Computed values

| Formula | Theory | Isotropic modulus of rigidity [GPa] | Aggregate Young's modulus [GPa] | Polycrystalline Poisson's ratio ν | Stiffness matrix element C11 [GPa] | Stiffness matrix element C12 [GPa] | Stiffness matrix element C13 [GPa] | measured |
|---|---|---|---|---|---|---|---|---|
| L10 IrNb | r2SCAN0 | 110 | 293 | 0.337 | 481 | 193 | 204 | Young's modulus = 268 GPa (L1_0) |
| CdI2-type Br2Co | DFT (PBEsol) | 9.17 | 22.8 | 0.246 | 65.4 | 17.9 | 3.8 | - |